Computed values

Nb15MoCo16Ge12Si4(211) surface (I-43m), NSP calculation by DFT (r2SCAN) => surface energy σ 2.78 J/m^2
Mg3In4Se9(100) surface (C2) by r²SCAN+rVV10 => surface energy σ 0.64 J/m^2
Ta2Os5Ga2(001) surface (Cmcm) by DFT (r2SCAN) => surface energy σ 2.53 J/m^2
Zr16O7N17(1-31) surface (P1) by DFT (r2SCAN) => surface energy σ 1.35 J/m^2
In8As7NS32(211) surface (P-4) by r²SCAN+rVV10 (remark: perhaps lowered by a distortion) => surface energy σ 0.43 J/m^2
Ba4Zn5As4O3 (Pmna), (100) surface by DFT (r2SCAN) (remark: may be polar) => surface energy σ 0.72 J/m^2
CoAlTe3(10-14) surface (R3m), NSP calculation by r²SCAN+rVV10 (remark: may be polar) => surface energy σ 0.54 J/m^2
InRh12Sb10Se13(20-21) surface (P3) by r²SCAN+rVV10 => surface energy σ 1.32 J/m^2
Ag4ScSn3Te8(10-11) surface (R-3m) by DFT (r2SCAN) => surface energy σ 0.33 J/m^2
NiFe2O4(130) surface (Imma) by DFT (r2SCAN) (remark: may be polar) => surface energy σ 1.41 J/m^2
Pa2SnO6(001) surface (P-1) by DFT (r2SCAN) => surface energy σ 0.09 J/m^2
LaMo6Te8(11-23) surface (R-3) by DFT (r2SCAN) => surface energy σ 0.43 J/m^2
LaGaTe2(11-2) surface (P21/m) by r²SCAN+rVV10 => surface energy σ 0.61 J/m^2
Zn24Se6S17 (I-4m2), (001) surface by DFT (r2SCAN) => surface energy σ 0.52 J/m^2
Na2Ba3Ca5B6N12(21-31) surface (R-3m) by DFT (r2SCAN) (remark: may be polar) => surface energy σ 0.99 J/m^2
Ti9In4C6(0001) surface (P-3m1) by DFT (r2SCAN) => surface energy σ 0.61 J/m^2